monoclinic Fe$_2$VCl$_8$ [C2/m] by r²SCAN+U+rVV10 → conduction-band density-of-states effective mass 11 m_e, effective density of states in the conduction band at 300 K 9e+20 cm⁻³, energy separation to the next conduction band of the same spin 0.13 eV, hole mass 6.8 m_e, hole DOS effective mass 6.7 m_e, effective density of states for holes at T = 300 K 4.4e+20 cm⁻³
Li4TlSbO6 [C2] by r²SCAN → conduction-band density-of-states effective mass 0.47 m_e, effective density of states in the conduction band at 300 K 8.2e+18 cm⁻³, E$_{CB2}$ − E$_{CB1}$ 2.98 eV, hole mass 2.7 m_e, hole DOS effective mass 5.1 m_e, effective density of states for holes at T = 300 K 2.9e+20 cm⁻³
trigonal Pb$_2$Bi$_2$Te$_4$S [P-3m1] by r²SCAN+rVV10 → conduction-band density-of-states effective mass 0.20 m_e, effective density of states in the conduction band at 300 K 2.3e+18 cm⁻³, E$_{CB2}$ − E$_{CB1}$ 0.37 eV, hole mass 0.38 m_e, hole DOS effective mass 0.35 m_e, effective density of states for holes at T = 300 K 5.1e+18 cm⁻³
monoclinic Ba$_2$Cd(OH)$_6$ [P2$_1$/c] by r²SCAN → conduction-band density-of-states effective mass 0.42 m_e, effective density of states in the conduction band at 300 K 6.8e+18 cm⁻³, E$_{CB2}$ − E$_{CB1}$ 1.90 eV, hole mass 5.3 m_e, hole DOS effective mass 5.1 m_e, effective density of states for holes at T = 300 K 2.9e+20 cm⁻³
monoclinic LaPuN$_2$I [P2$_1$/m] by r²SCAN → conduction-band density-of-states effective mass 16 m_e, effective density of states in the conduction band at 300 K 1.5e+21 cm⁻³, energy separation to the next conduction band of the same spin 0.00 eV, hole mass 38 m_e, hole DOS effective mass 13 m_e, effective density of states for holes at T = 300 K 1.1e+21 cm⁻³
KLaTeS [R3m] by r²SCAN+rVV10 → conduction-band density-of-states effective mass 1.7 m_e, effective density of states in the conduction band at 300 K 5.7e+19 cm⁻³, E$_{CB2}$ − E$_{CB1}$ 0.98 eV, hole mass 1.0 m_e, hole DOS effective mass 2.0 m_e, effective density of states for holes at T = 300 K 7e+19 cm⁻³
orthorhombic SrNiUSe$_3$ [Cmcm] by r²SCAN → conduction-band density-of-states effective mass 6.6 m_e, effective density of states in the conduction band at 300 K 4.3e+20 cm⁻³, energy separation to the next conduction band of the same spin 0.00 eV, separation between E$_c$↑ and E$_c$↓ 0.48 eV, hole mass 2.2 m_e, hole DOS effective mass 2.2 m_e
triclinic C$_{14}$H$_{15}$Br$_2$NO [P-1] by r²SCAN+rVV10 → conduction-band density-of-states effective mass 5.3 m_e, effective density of states in the conduction band at 300 K 3.1e+20 cm⁻³, E$_{CB2}$ − E$_{CB1}$ 0.09 eV, hole mass 2.9 m_e, hole DOS effective mass 2.4 m_e, effective density of states for holes at T = 300 K 9.5e+19 cm⁻³